DFT results

Q: What does DFT (r2SCAN) give for the Σ7 (321)[-111] symmetric tilt grain boundary in fcc Al (pulled perpendicular to the grain boundary at fixed cross-section and 0 K, 52-site bicrystal cell, 4.9 Å across at minimum, grains 14 Å thick, energy cutoff of 450 eV)?
A: The mean lateral stress (at the highest normal stress, tension positive) is 6.3 GPa and the shear stress on the boundary plane (at the highest normal stress) is 0.0 GPa.

Q: What does DFT (r2SCAN) give for interstitial B at the Σ7 (321)[-111] symmetric tilt grain boundary in bcc W (B boundary coverage Γ = 1/(0.38 nm²), extension normal to the boundary at 0 K with the in-plane lattice clamped, bicrystal with 60 sites, least width 5.5 Å and 13 Å between adjacent boundaries)?
A: The mean lateral stress (at the highest normal stress, tension positive) is 22.9 GPa and the shear stress on the boundary plane (at the highest normal stress) is 0.0 GPa.

Task: estimate the DFT (r2SCAN) result for Th substituting for Ir at the Σ5 (210)[001] symmetric tilt grain boundary in fcc Ir (one Th atom per 0.17 nm² of boundary, pulled along its normal at 0 K with the lateral lattice held, 30-site bicrystal 3.9 Å across at its narrowest with boundaries 13 Å apart).
Answer: mean lateral stress (at the highest normal stress, tension positive) 10.9 GPa and shear stress on the boundary plane (at the highest normal stress) 0.0 GPa

Task: estimate the DFT (r2SCAN) result for a perfect crystal of bcc Mo (pulled normal to (310) at 0 K with the lateral lattice held and no shear, in its smallest cell, which allows no slip).
Answer: mean lateral stress (at the highest normal stress, tension positive) 31.3 GPa